First-principles data

Formula	Symmetry	System	Functional	Remark	Result
Ti4Rh5Cu	#123	Au dopant on a Cu site, 1-in-4 replacement	PBEsol	-	lattice constant a 3.122 Å; lattice constant c 14.60 Å; mean distance from the doped site to its 10 nearest neighbours 2.712 Å; change in volume per atom 1.192 %
Ti2WGe2	#127	-	r2SCAN+SOC	doubtful: it includes the strain energy of another functional's geometry	energy of formation -0.51 eV per atom
BaMn2Bi2	#139	(100) surface plane, 4.5 Å thin film	PBEsol	not the ground state; doubtful	work function 3.82 eV
LuPt2Si2	#129	neutral Pt vacancy (5-fold site), supercell of 30 atoms	HISS	-	density of states within about 0.4 eV of the Fermi level 0.365 states/eV per atom
Hg4Ag2Pd3	#42	-	OFR2	doubtful: it includes the strain energy of another functional's geometry	energy of mixing from Hg4Ag5 and Hg4Pd5 in the I4/mmm structure -20.47 meV/atom
Pt2Cu	-	(001) slab, thickness of about 11 Å, with substitution of the outermost Pt by Ni	PBEsol+DMFT	-	largest lasting moment of a d shell in the paramagnet 0.938 μB; largest instantaneous moment of a d shell 1.051 μB
WPd6Zn	#123	neutral antisite W on the Zn sublattice, supercell of 32 atoms	PBEsol	-	density of states within about 0.4 eV of the Fermi level 0.739 states/eV per atom
Al4N3P	#36	neutral N vacancy (site 1 of 2), 48-atom simulation cell, with respect to the elemental phases	PET-OMat-S+D3(BJ) (machine-learned potential)	-	defect formation energy 4.11 eV
Mg4IrNiIn2	#187	Ag dopant on a Mg site (next to 3 In, 3 Ir, 4 Mg and 1 Ni), 1-in-16 replacement	PBEsol+DMFT	-	largest lasting moment of a d shell in the paramagnet 0.047 μB; largest instantaneous moment of a d shell 0.904 μB
fluorite-type RaF2	-	(311) surface plane, 9.5 Å thin film	mBEEF	-	ionization potential 6.44 eV
InP	-	Ir dopant on an In site, 1-in-16 replacement	PBEsol	doubtful: the moment doesn't fit the electron count, so bands are partly filled on this k-mesh	net spin moment of the cell 0.667 μB; largest spin moment on one atom 0.159 μB
LaPt2Ge	Pnma	(100) surface, 7.6 Å film	HISS	-	density of states within about 0.2 eV of the Fermi level 0.466 states/eV per atom
γ-InSe	#160	Sn dopant on a Se site (site 2 of 2), 1-in-14 replacement	LDA	-	calculated gap between filled and empty levels 0.042 eV
YRe4Si2	#136	(001) surface plane, 4.1 Å thin film	HSE12s	-	density of states within about 0.2 eV of the Fermi level 0.601 states/eV per atom
ordered BaSn0.25Ge0.75O3	#1	-	SevenNet-0+D3(BJ) (machine-learned potential)	-	transverse speed of sound in a polycrystal 2.033 km/s; elastic Debye temperature 260.3 K
Ca2NiC2	#164	neutral C vacancy, supercell of 30 atoms	r²SCAN	-	density of states within about 0.4 eV of the Fermi level 0.503 states/eV per atom
ZnAl3	C2/m	In substituting for Zn, 1 in 9	rMS-RPBEl	doubtful: it includes the strain energy of another functional's geometry	substitution energy 0.45 eV
Zr3CoSi2	#62	(001) surface plane, 10.3 Å thin film	HSE06	-	calculated band gap 0.00 eV
Fe5B2Si	#140	Be dopant on a Si site, 1-in-4 replacement	r2SCAN+rVV10	-	density of states within about 0.4 eV of the Fermi level 0.489 states/eV per atom; spin polarisation near the Fermi level -34.35 %; net spin moment of the cell 45.45 μB; largest spin moment on one atom 2.588 μB
ordered Mg0.75Zn0.25Ga	#71	(100) surface plane, 6.0 Å thin film	PBEsol	-	surface energy 0.69 J/m²
SrPbSi	#62	-	HSE06	doubtful: it includes the strain energy of another functional's geometry	energy of formation -0.19 eV per atom
VPtSe3Te	#6	2D sheet, 1L	r²SCAN	doubtful: it includes the strain energy of another functional's geometry	energy of formation -0.56 eV per atom
La2Cu2Ga	#71	-	PBEsol	-	bulk modulus 70 GPa
1T-PtSe2	-	Te dopant on a Pt site, 1-in-9 replacement	r2SCAN+rVV10	-	density of states within about 0.4 eV of the Fermi level 0.209 states/eV per atom